DFT results

Q: What does r2SCAN give for an O atom (bonded to 4 In; 3.03 Å from the defect) at interstitial H (charge -1; as a hydroxyl; nearest metals In at 2.5 Å, In at 2.7 Å, In at 2.8 Å, In at 2.9 Å and In at 2.9 Å) in amorphous In2O3 (remark: not checked against measurements; a learned potential made the glass; it may ionize in a larger cell; metals trap two of the electrons, and in HSE06 such forms are almost never as stable as charge +1; includes a lasting rearrangement of the glass; without the cell's charged background, about 0.2 eV higher per unit of positive charge; with the core hole its sign may differ)?
A: The initial-state contribution to the O 1s binding energy shift from the average over O atoms in the defect-free film is 0.49 eV and the O 1s binding energy shift in the initial-state approximation, relative to the same atom without the defect is 0.22 eV.

Task: estimate the rev-vdW-DF2 result for an adsorbed Zn6 cluster on the basal plane of monolayer 1T-PtSe<sub>2</sub> (lowest-energy geometry found, no chemical reaction with the support) (remark: the same calculation in r2SCAN+rVV10 missed its lab check; a larger cell may hold a lower, longer shape).
Answer: energy gain per atom on clustering of isolated adatoms (positive if clustering is favorable) 0.18 eV, E<sub>detach</sub> (one atom to an isolated adatom) -0.05 eV, E<sub>f</sub>/atom, referenced to the bulk metal 0.73 eV, E<sub>b</sub>/n relative to isolated gas-phase atoms (positive = bound) 0.37 eV, energy cost of dividing into two surface-bound clusters with 4 and 2 atoms 0.24 eV and energy cost of dividing into two surface-bound clusters with 3 and 3 atoms 0.35 eV

Q: What does rev-vdW-DF2 give for Al(N(CH3)2)2(MeCp) adsorbed on Al-terminated D023-ZrAl3(110)?
A: The zero-point energy change on adsorption (ΔZPE) is 0.07 eV, the net charge of the adsorbed species by Bader analysis is -1.12 e, the ΔWF on adsorption, 2.45 nm² per adsorbate is -0.54 eV and the ω<sub>max</sub> of the adsorbate (harmonic) is 3156 cm^-1.

Q: What does HSE06 on r2SCAN+rVV10 geometries give for O-deficient, In-doped monoclinic HfO<sub>2</sub> (P21/c), 6.25% of cation sites holding In and 1.56% of O sites empty for charge neutrality (-2% biaxial strain relative to the polar phase's (111) plane, lowest-energy orientation for this phase, one Hf<sub>30</sub>In<sub>2</sub>O<sub>63</sub> SQS cell) (remark: not checked against measurements; the monoclinic phase is strongly distorted)?
A: The highest occupied electronic level measured from that of the polar Pca2_1 film, with energies lined up at the anions is -0.04 eV and the conduction-band offset relative to the polar Pca21 film (anion-aligned) is -0.01 eV.

Task: estimate the transition-state theory on rev-vdW-DF2//r2SCAN+rVV10 result for the reaction NH3 → NH2* + H* (dissociative adsorption) on m-HfO<sub>2</sub>(-111) surface, adsorbate-free (slab area 1.31 nm² per cell) (remark: r2SCAN+rVV10 missed its lab check on barriers).
Answer: lg(k/s⁻¹) for passage over the barrier from the adsorbed state at 100 °C 5.0, lg(k/s⁻¹) for passage over the barrier from the adsorbed state at 200 °C 6.5, lg(k/s⁻¹) for passage over the barrier from the adsorbed state at 300 °C 7.5 and lg(k/s⁻¹) for passage over the barrier from the adsorbed state at 400 °C 8.2

Task: estimate the harmonic transition-state theory on optB88-vdW//rev-vdW-DF2 result for the surface reaction Mo(C<sub>6</sub>H<sub>6</sub>)<sub>2</sub>_ads → Mo(C<sub>6</sub>H<sub>6</sub>)_ads + C<sub>6</sub>H<sub>6</sub>_ads on Mo(110) with an O precoverage of 11.4 × 10¹⁴ atoms/cm² (cell cross-section 1.75 nm^2) (remark: the same calculation in rev-vdW-DF2 missed its lab check on clean surfaces' barriers; includes a transfer of charge that depends on the cell, and is probably overstated; the layer has a lower arrangement that the search missed; the path may rise further; only an estimate, as no saddle converged).
Answer: log10 of the forward rate constant in s⁻¹ at 200 °C 5.8, log10 of the forward rate constant in s⁻¹ at 300 °C 6.9 and log10 of the forward rate constant in s⁻¹ at 400 °C 7.7

Task: estimate the PBE0-D3(BJ) on r2SCAN+rVV10 geometries result for the reaction Si-N + HCl → Si-Cl + H-N of one molecule with one Si-N bond in amorphous SiCN:H dielectric whose H atomic fraction is 21% (represented by Si<sub>46</sub>N<sub>32</sub>C<sub>26</sub>H<sub>28</sub>) (local environment of one typical 1.73 Å bond: 1 H, 2 N and 1 C around the attacked Si, 3 Si around the departing N, with angles of 123° and 126° to the bond at the latter) (remark: the glass is a bond-switching model; this glass's gap and easiest reactions may be those of defects; the molecule splits at another bond first; the attacked bond doesn't fully break).
Answer: computed band gap E<sub>g</sub> of the simulation cell (Γ point, product) 2.90 eV

Task: estimate the optB88-vdW on rev-vdW-DF2 geometries result for an ordered monolayer of the amine C10H6F17N (R-NH2 → RNH2*, R = 1H,1H,2H,2H-perfluorodecyl) on bare (0001)-oriented ruthenium surface (remark: not checked against measurements; a small difference, which magnifies errors).
Answer: energy change per molecule added on taking the packing density from 2.27 to 2.65 per nm² (negative if energy is released) -2.7 eV and energy change per molecule added on taking the packing density from 2.65 to 3.17 per nm² (negative if energy is released) -1.6 eV

Task: estimate the HSE06-D3(BJ)//r2SCAN+rVV10 result for the etch step (*Si)2(*SiCl)Si• + PF5(g) → (*Si)2(*SiCl)SiF + PF4(g) (the dangling bond taking F from PF5) on Si(100)-(2×1), with one Cl on each dimer atom (1.18 nm² cell) (remark: this method missed its lab check on barriers; semilocal DFT tends to lower or remove radicals' barriers).
Answer: activation barrier relative to the adsorbed reactants 1.10 eV, transition state energy E<sub>TS</sub> referenced to the free reactants 0.84 eV, reverse barrier from the adsorbed products 1.20 eV and overall activation energy (maximum energy rise from any state to any later state, desorption included) 1.10 eV

Q: What does r2SCAN+rVV10 give for magnesium-doped tetragonal ZrO<sub>2</sub> (P42/nmc), 3.12% of cation sites, with O vacancies on 1.56% (compensating) plus 1.56% (uncompensated) of O sites (no applied stress, one SQS realization with cell contents Zr<sub>31</sub>MgO<sub>62</sub>)?
A: The average dynamical charge of Mg, Born (transverse) is 2.34 e, the average dynamical charge of Zr, Born (transverse) is 5.36 e and the average dynamical charge of O, Born (transverse) is -2.72 e.

Task: estimate the LDA result for HfSSe(Se-Hf-S)/SnS<sub>2</sub> in AbC CbA stacking, HfSSe on top and its atoms listed from the bottom (stacking written from the bottom layer up, anion sites capitalized, lattice mismatch fully accommodated by strain) (remark: not checked against measurements).
Answer: relative energy ΔE (reference: AbC AcB stacking) 60.99 meV per unit cell, vdW gap d<sub>vdW</sub> (atomic plane to atomic plane) 3.557 Å and Δφ (electrostatic potential in vacuum, above minus below) -35.9 mV

Task: estimate the HSE06 ΔSCF on r2SCAN+rVV10 geometries result for a surface Zr atom (bonded to 6 O, and to N of the adsorbate; 1.4 Å below the adsorbate-free surface's top heavy atom) beside intact adsorbed Zr(NMe2)4 on hydroxylated monoclinic ZrO2(-111), with 4.5 bridging OH per nm² (coverage 0.75 per nm²) (remark: its lab check passed, but had no case like this; its calibration, in a metal, may not carry over; a bond of the surface opens; less sure for a transition metal in a compound).
Answer: Zr 3d5/2 binding energy (referenced to the vacuum level of the adsorbate-free surface, calibrated to one measured line) 186.05 eV